Simulation summary

Compound, Case, Method, Remark, Quadrupole coupling C_Q of ¹⁷O [MHz], Field-gradient asymmetry η
amorphous InGaZnO4 (cooled at 3 K/ps), "O atom (bonded to 1 In, 2 Ga and 1 Zn; 3.81 Å from the defect) at interstitial H (charge -1; as a hydroxyl; nearest metals Zn at 2.4 Å, Ga at 2.5 Å, In at 2.6 Å, In at 2.7 Å and Zn at 3.0 Å)", r2SCAN, "such values missed their lab check; a learned potential made the glass; it may ionize in a larger cell; metals trap two of the electrons, and in HSE06 such forms are almost never as stable as charge +1; includes a lasting rearrangement of the glass", 3.22, 0.46